Relaxed structures from a DFT study of Ga on Si's site next to interstitial O in SiC (P63mc)

They can include metastable forms and reference structures, such as a clean host or a free molecule. Learned potentials proposed many of the starting structures, and made any amorphous part.

A periodic cell (C200GaOSi199, charge -1), relaxed in r2SCAN:
401
Lattice="15.3894 0 0 -7.6947 13.3276 0 0 0 20.1543" pbc="T T T"
Si 1.533 2.664 -0.001
Si 10.767 2.663 0
Si 13.844 2.665 0.003
Si -0.005 5.331 -0.001
Si 9.228 5.328 0.014
Si 12.308 5.331 0
Si -1.541 7.996 0
Si 1.536 7.996 0
Si 7.69 7.993 0
Si 10.771 7.994 0
Si -3.08 10.659 -0.001
Si -0.002 10.661 0
Si 3.075 10.661 -0.001
Si 6.151 10.659 0
Si 9.229 10.658 0.003
Si -4.622 13.324 -0.001
Si 4.612 13.326 0
Si 7.69 13.325 0.002
C 7.682 2.649 1.868
C 1.528 2.661 1.886
C 4.604 2.658 1.878
C 10.765 2.659 1.881
C 13.842 2.664 1.89
C -3.078 5.332 1.88
C -0.006 5.33 1.886
C 3.065 5.329 1.88
C 6.135 5.329 1.868
C 9.222 5.325 1.903
C -4.616 7.996 1.88
C -1.541 7.996 1.888
C 1.534 7.995 1.888
C 4.61 7.993 1.885
C 7.685 7.994 1.881
C -3.082 10.658 1.886
C -0.004 10.659 1.888
C 3.073 10.659 1.888
C 6.149 10.659 1.887
C 9.227 10.656 1.89
C -4.626 13.321 1.886
C -1.548 13.318 1.88
C 1.532 13.324 1.885
C 4.61 13.324 1.887
C 7.687 13.324 1.89
Si -0.011 1.774 2.521
Si 3.066 1.771 2.515
Si 6.141 1.766 2.509
Si 9.223 1.777 2.514
Si 12.301 1.774 2.522
Si -1.546 4.443 2.522
Si 1.529 4.439 2.515
Si 4.6 4.436 2.509
Si 7.661 4.423 2.514
Si 10.778 4.435 2.531
Si -3.083 7.106 2.518
Si -0.005 7.106 2.52
Si 3.072 7.104 2.517
Si 6.151 7.1 2.514
Si 9.23 7.117 2.531
Si -4.621 9.768 2.522
Si -1.543 9.771 2.52
Si 1.534 9.771 2.519
Si 4.611 9.769 2.519
Si 7.686 9.767 2.522
Si -6.165 12.432 2.521
Si -3.086 12.433 2.515
Si -0.007 12.437 2.517
Si 3.07 12.437 2.519
Si 6.147 12.434 2.52
C 6.115 1.739 4.397
C -0.015 1.771 4.416
C 3.054 1.763 4.409
C 9.218 1.777 4.409
C 12.307 1.759 4.416
C -1.528 4.443 4.417
C 1.524 4.434 4.408
C 4.564 4.427 4.397
C 7.555 4.362 4.356
C 10.86 4.396 4.39
C -3.074 7.11 4.414
C -0.001 7.107 4.417
C 3.07 7.102 4.413
C 6.147 7.096 4.409
C 9.237 7.207 4.39
C -4.611 9.783 4.417
C -1.541 9.774 4.417
C 1.534 9.771 4.415
C 4.609 9.768 4.414
C 7.676 9.779 4.416
C -6.169 12.43 4.416
C -3.093 12.431 4.408
C -0.009 12.435 4.413
C 3.069 12.436 4.414
C 6.145 12.433 4.415
Si 9.224 0.003 5.034
Si 7.643 2.64 5.008
Si 1.522 2.658 5.034
Si 4.591 2.651 5.025
Si 10.771 2.67 5.029
Si 13.835 2.665 5.039
Si -3.074 5.33 5.032
Si 0 5.327 5.034
Si 3.052 5.321 5.031
Si 6.107 5.3 5.008
Ga 9.192 5.307 4.997
Si -4.616 8.001 5.032
Si -1.54 7.997 5.04
Si 1.537 7.995 5.038
Si 4.615 7.987 5.034
Si 7.697 7.993 5.029
Si 9.225 10.65 5.039
Si -3.082 10.665 5.034
Si -0.003 10.662 5.038
Si 3.073 10.66 5.036
Si 6.148 10.66 5.036
Si -4.632 13.317 5.034
Si -1.56 13.311 5.031
Si 4.61 13.322 5.036
Si 7.682 13.321 5.038
C 4.576 2.642 6.918
C 7.594 2.558 6.898
C 1.517 2.656 6.925
C 10.746 2.676 6.926
C 13.827 2.672 6.933
C 8.826 5.096 6.907
C 0.02 5.327 6.925
C 3.035 5.321 6.922
C 6.012 5.299 6.898
C -3.005 5.356 6.934
C -4.559 8.048 6.934
C -1.519 8.009 6.938
C 1.543 7.998 6.93
C 4.608 7.992 6.926
C 7.69 7.969 6.926
C 9.228 10.639 6.933
C -3.072 10.682 6.925
C 0.003 10.666 6.93
C 3.077 10.662 6.927
C 6.15 10.656 6.928
C -4.636 13.314 6.925
C -1.569 13.296 6.922
C 1.53 13.323 6.926
C 4.609 13.326 6.928
C 7.682 13.321 6.929
Si 9.105 3.407 7.533
Si 6.109 3.528 7.543
Si 7.503 6.182 7.533
Si 7.654 0.838 7.551
Si 1.526 0.881 7.555
Si 4.597 0.872 7.553
Si 10.765 0.894 7.554
Si 13.839 0.891 7.557
Si 3.054 3.545 7.553
Si -0.012 3.551 7.559
Si 12.287 3.578 7.574
Si -1.473 6.225 7.566
Si 1.536 6.219 7.56
Si 4.552 6.21 7.551
Si -3.04 8.94 7.566
Si 0.016 8.894 7.562
Si 3.081 8.887 7.557
Si 6.157 8.877 7.554
Si 9.242 8.852 7.574
Si -4.625 11.542 7.559
Si -1.541 11.549 7.56
Si 7.691 11.54 7.557
Si 1.542 11.553 7.557
Si 4.615 11.55 7.558
Si 11.124 6.423 7.744
O 9.745 5.627 7.835
C 9.226 3.535 9.431
C 6.149 3.551 9.445
C 7.674 6.223 9.431
C 1.537 0.888 9.453
C 4.614 0.886 9.452
C 7.692 0.886 9.45
C 10.776 0.893 9.452
C 13.85 0.893 9.455
C 0.003 3.557 9.457
C 3.074 3.553 9.452
C 12.314 3.579 9.472
C -1.482 6.231 9.467
C 1.556 6.224 9.458
C 4.613 6.219 9.45
C -3.04 8.929 9.467
C 0.019 8.896 9.458
C 3.086 8.89 9.454
C 6.162 8.887 9.452
C 9.256 8.876 9.472
C 7.698 11.549 9.455
C -4.613 11.552 9.457
C -1.527 11.564 9.458
C 1.547 11.556 9.454
C 4.621 11.553 9.455
C 10.967 6.332 9.621
Si 9.306 5.373 9.94
Si -0.001 0 10.076
Si 3.077 0.001 10.077
Si 6.159 0.008 10.078
Si 9.235 0.007 10.073
Si 12.311 0.004 10.075
Si -1.539 2.672 10.08
Si 1.539 2.664 10.077
Si 4.616 2.665 10.071
Si 7.695 2.67 10.072
Si 10.767 2.677 10.071
Si 0.031 5.333 10.087
Si 3.086 5.33 10.078
Si 6.16 5.33 10.072
Si -1.515 8.011 10.086
Si 1.552 8.001 10.079
Si 4.623 7.995 10.073
Si 7.701 7.987 10.071
Si -6.151 10.659 10.08
Si -3.061 10.688 10.087
Si 0.01 10.672 10.079
Si 3.083 10.666 10.076
Si 6.159 10.661 10.075
Si -2.994 5.347 10.153
Si -4.561 8.062 10.153
C 9.256 5.344 11.912
C 0.002 0.001 11.966
C 3.08 0.003 11.968
C 6.159 0.008 11.969
C 9.237 0.005 11.964
C 12.314 0.004 11.966
C -1.532 2.667 11.972
C 1.542 2.666 11.968
C 4.619 2.667 11.964
C 7.698 2.67 11.962
C 10.777 2.672 11.963
C -3.038 5.328 12.02
C 0.015 5.331 11.978
C 3.086 5.331 11.969
C 6.161 5.332 11.962
C -4.6 8.033 12.02
C -1.528 8.004 11.976
C 1.547 7.999 11.969
C 4.623 7.998 11.964
C 7.702 7.998 11.963
C -6.151 10.668 11.972
C -3.071 10.676 11.978
C 0.006 10.668 11.969
C 3.083 10.665 11.966
C 6.16 10.663 11.966
Si 0.003 1.777 12.598
Si 3.081 1.779 12.596
Si 6.161 1.785 12.595
Si 9.238 1.785 12.591
Si 12.314 1.782 12.595
Si -1.517 4.437 12.625
Si 1.55 4.442 12.602
Si 4.626 4.444 12.595
Si 7.719 4.457 12.569
Si 10.777 4.454 12.585
Si -3.064 7.117 12.619
Si 0.01 7.11 12.602
Si 3.086 7.109 12.596
Si 6.164 7.108 12.591
Si 9.245 7.107 12.585
Si -4.611 9.796 12.625
Si -1.533 9.782 12.602
Si 1.544 9.777 12.597
Si 4.622 9.775 12.594
Si 7.7 9.773 12.595
Si -6.155 12.443 12.598
Si -3.073 12.449 12.602
Si 0.004 12.446 12.596
Si 3.081 12.443 12.594
Si 6.158 12.441 12.595
C 0.003 1.777 14.495
C 3.08 1.779 14.492
C 6.159 1.781 14.491
C 9.237 1.78 14.488
C 12.314 1.78 14.493
C -1.526 4.439 14.512
C 1.545 4.442 14.496
C 4.622 4.444 14.491
C 7.704 4.448 14.477
C 10.776 4.447 14.488
C -3.07 7.113 14.508
C 0.005 7.109 14.498
C 3.082 7.109 14.492
C 6.16 7.11 14.488
C 9.239 7.11 14.488
C -4.613 9.787 14.512
C -1.536 9.778 14.498
C 1.542 9.776 14.493
C 4.619 9.775 14.491
C 7.698 9.775 14.493
C -6.155 12.442 14.495
C -3.075 12.445 14.496
C 0.002 12.443 14.492
C 3.08 12.441 14.491
C 6.157 12.44 14.492
Si 0.001 0.001 15.117
Si 3.079 0.003 15.117
Si 6.159 0.005 15.115
Si 9.236 0.004 15.112
Si 12.313 0.002 15.114
Si -1.535 2.664 15.123
Si 1.541 2.665 15.117
Si 4.62 2.668 15.114
Si 7.699 2.673 15.107
Si 10.774 2.67 15.112
Si -3.074 5.331 15.119
Si 0.008 5.331 15.124
Si 3.084 5.331 15.115
Si 6.164 5.332 15.107
Si 9.238 5.334 15.111
Si -4.615 8.001 15.119
Si -1.533 8 15.122
Si 1.544 7.998 15.116
Si 4.621 7.997 15.112
Si 7.7 7.996 15.112
Si -6.156 10.667 15.123
Si -3.074 10.669 15.124
Si 0.003 10.666 15.116
Si 3.081 10.664 15.114
Si 6.158 10.663 15.114
C 3.076 0 17.005
C 6.156 0.001 17.002
C 9.234 0.001 17
C 12.311 0 17.003
C 15.388 -0.001 17.006
C 1.538 2.665 17.005
C 4.616 2.665 17.002
C 7.695 2.668 16.998
C 10.772 2.667 17.002
C 13.85 2.663 17.009
C -3.078 5.331 17.007
C 0.002 5.332 17.009
C 3.078 5.331 17.002
C 6.157 5.331 16.998
C 9.234 5.332 17.001
C -4.617 7.997 17.007
C -1.536 7.999 17.008
C 1.54 7.998 17.004
C 4.617 7.997 17
C 7.695 7.996 17.002
C -3.076 10.664 17.009
C 0.001 10.663 17.004
C 3.078 10.663 17.003
C 6.155 10.663 17.003
C 9.231 10.664 17.009
Si 1.537 0.888 17.637
Si 4.616 0.888 17.633
Si 7.695 0.889 17.63
Si 10.772 0.889 17.633
Si 13.849 0.888 17.638
Si -0.001 3.554 17.638
Si 3.077 3.554 17.633
Si 6.155 3.554 17.63
Si 9.233 3.556 17.635
Si 12.31 3.554 17.637
Si -1.539 6.22 17.637
Si 1.54 6.221 17.636
Si 4.617 6.22 17.63
Si 7.696 6.219 17.635
Si 10.771 6.219 17.638
Si -3.078 8.885 17.637
Si 0.001 8.886 17.637
Si 3.079 8.886 17.634
Si 6.156 8.884 17.633
Si 9.232 8.885 17.637
Si -4.618 11.55 17.638
Si -1.538 11.551 17.636
Si 1.54 11.552 17.634
Si 4.616 11.551 17.635
Si 7.693 11.55 17.638
C 1.534 0.886 19.531
C 4.612 0.885 19.527
C 7.691 0.883 19.521
C 10.769 0.886 19.526
C 13.846 0.887 19.532
C -0.005 3.553 19.532
C 3.072 3.552 19.527
C 6.15 3.551 19.522
C 9.229 3.553 19.528
C 12.308 3.553 19.53
C -1.541 6.22 19.528
C 1.535 6.22 19.528
C 4.61 6.22 19.521
C 7.691 6.217 19.528
C 10.768 6.217 19.532
C -3.079 8.884 19.528
C -0.001 8.885 19.53
C 3.075 8.885 19.528
C 6.152 8.884 19.526
C 9.23 8.883 19.53
C -4.621 11.548 19.532
C -1.541 11.547 19.528
C 1.537 11.549 19.528
C 4.614 11.549 19.529
C 7.691 11.549 19.532
Si 4.612 2.663 20.148
Si 7.69 2.659 20.146
Si 3.072 5.331 20.149
Si 6.148 5.33 20.146
Si -1.542 13.324 20.149
Si 9.23 -0.001 20.152
Si 4.613 7.994 20.152
